{"formula": "inverse Heusler CoFe2Ga(110) surface", "xc": "r2SCAN", "E_vac − E_F [eV]": 4.7}
{"formula": "Ti2CN", "sg": "R-3m", "case": "(10-14) surface", "xc": "r2SCAN", "E_vac − E_F [eV]": 3.4}
{"formula": "HfMoV(121) surface", "sg": "Imma, #74", "xc": "r2SCAN", "E_vac − E_F [eV]": 3.9}
{"formula": "Ho2Ir", "sg": "Pnma", "case": "(001) surface", "xc": "r2SCAN", "E_vac − E_F [eV]": 2.9}
{"formula": "Mo2Tc(100) surface", "sg": "I4/mmm, #139", "xc": "r²SCAN+rVV10", "E_vac − E_F [eV]": 4.1}
{"formula": "La3N5Ru(101) surface", "sg": "I4/mcm, #140", "xc": "r²SCAN+rVV10", "E_vac − E_F [eV]": 3.0}
{"formula": "ErHg3(20-21) surface", "sg": "P63/mmc, #194", "xc": "r2SCAN", "E_vac − E_F [eV]": 3.9}
{"formula": "Ga2LuPt2(01-12) surface", "sg": "P-3m1, #164", "xc": "r2SCAN", "E_vac − E_F [eV]": 4.1}